1. Ir at the coincidence interface of Mo(001) with TiN(001), substituting for Mo 1.6 Å from the interface plane, one solute atom per 0.79 nm², matched at 8:9 surface cells, rotated by 45°, TiN strained by -0.7% and -0.7%: r2SCAN meta-GGA (remark: not checked against measurements; an idealized interface, with no sites tried inside the TiN) impurity segregation energy with respect to the substitutional position in bulk Mo (negative = attractive) -0.85 eV
2. tantalum solute at the Σ3[1-10](111) symmetrical tilt grain boundary in body-centered cubic molybdenum, solute swapped for a Mo atom 1.9 Å from the plane of the boundary, one per 0.69 nm² of boundary area: r2SCAN meta-GGA (remark: this method missed its lab check) impurity segregation energy with respect to the substitutional position in bulk Mo (negative = attractive) 0.02 eV
3. Ag at the Mo(110)/Si-terminated 3C-SiC(111) coincidence interface, solute at the most compressed of the Mo sites, 0.84 nm² of interface per solute, matching 6:5 surface unit cells, rotated 19.5°, SiC at 2.3% and 0.2% strain: r2SCAN meta-GGA (remark: not checked against measurements; an idealized interface, with no sites tried inside the SiC) impurity segregation energy with respect to the substitutional position in bulk Mo (negative = attractive) -0.14 eV
4. Fe at the coincidence interface of Mo(110) with O-terminated α-quartz SiO2(0001), one solute atom per 1.19 nm², matched at 17:6 surface cells, rotated by 4.7°, SiO2 strained by -0.9% and -4.3%: RPBE (remark: not checked against measurements; an idealized interface, with no sites tried inside the SiO2; the partner has distorted) energy change on moving the solute from a substitutional site in bulk Mo to the most stable segregation site -0.63 eV